crystal & symmetry & system & functional & remark & result \\
\hline
TiHfTe3 & #11 & - & r2SCAN & - & formation energy -0.87 eV/atom \\
HfCo2Si2 & #139 & Ir at the Hf position (Ir_Hf), substitution level 1/5 & LDA (VWN) & - & density of states within about 0.4 eV of the Fermi level 0.582 states/eV per atom \\
Pd4LaSr3 & #123 & neutral interstitial Sr (Sr_i), 32-atom supercell, referenced to the pure elements & vdW-DF2 & doubtful: it includes the strain energy of another functional's geometry & formation energy 4.88 eV \\
AlAg4Mg3 & #166 & neutral vacant Ag site (Va_Ag) (14-fold site), supercell of 32 atoms & PBEsol & - & density of states within about 0.4 eV of the Fermi level 0.284 states/eV per atom \\
Ti2AlC MAX phase & P63/mmc & Se substituting for C, 1 in 8 & LDA & - & density of states within about 0.4 eV of the Fermi level 0.458 states/eV per atom \\
InHf2B2 (110) surface & #65 & 6.1 Å thick layer & HSE06 & - & work function 3.65 eV \\
ordered Ta0.625Nb0.375 & #123 & - & r2SCAN & - & formation energy 0.00 eV/atom \\
TaLaCa2O6 & #12 & - & SevenNet-0 (machine-learned potential) & - & volume 14.6 Å³/atom \\
Mo5Ta2 (001) surface & #139 & 11.1 Å thick layer & r2SCAN & - & work function 3.87 eV \\
Y2H2BrI3 & P3m1 & - & DD-PBE0 & - & calculated widest gap near the Fermi level 4.066 eV; calculated gap between filled and empty levels 4.066 eV \\
Nb3N (100) surface & #62 & 5.5 Å thick layer & r2SCAN & - & work function 3.67 eV \\
ZrB2 & - & film with its surfaces parallel to the (10-11) planes, thickness ~13 Å, Ti replacing the outermost Zr atoms & r2SCAN & - & work function 4.70 eV \\
Al3Ru2 & #139 & W at the Ru position (W_Ru), substitution level 1/10 & MACE-MPA-0 (machine-learned potential) & - & substitution energy 2.13 eV \\
SnCaN2 & #166 & - & PBEsol & - & bulk modulus 153 GPa \\
RhIrY2 & #123 & neutral vacant Ir site (Va_Ir), 32-atom supercell, referenced to the pure elements & r²SCAN+SOC & - & formation energy 1.36 eV \\
VRuGa & I4mm & - & vdW-DF2 & doubtful: it includes the strain energy of another functional's geometry & formation energy -0.10 eV/atom \\
PdAu2In & P4/mmm & neutral Pd vacancy, 32-atom cell & r2SCAN & - & mean outward shift of the defect site's first shell of neighbours -0.025 Å; largest shift of a host atom 0.083 Å \\
VTe4 & #125 & - & r²SCAN+D3(BJ) & - & magnetic moment 0.24 μB/atom \\
KLi2F3 & I4/mmm & - & vdW-DF2 & - & hole mass (harmonic mean over directions) 2.143 m_e \\
VAg3Se4 & #215 & - & HSE06 & - & density 4.704 g/cm³; mean distance to the nearest neighbour 2.445 Å; lattice constant a 6.247 Å; mean distance from Ag to its 4 nearest neighbours 2.608 Å \\
CaMgAgGa & F-43m & (110) surface, 12.2 Å film & PBEsol & - & surface energy 0.78 J/m2 \\
NiPtRhW & #119 & neutral Ni on the W site (Ni_W), 32-atom supercell, referenced to the pure elements & PBEsol & - & formation energy 0.96 eV \\
CsH2PO4 & #43 & - & TPSS & doubtful & hole mass (harmonic mean over directions) 5.223 m_e \\
Pd2SrP4 (100) surface & #139 & 13.8 Å thick layer & PBEsol & doubtful & work function 4.33 eV \\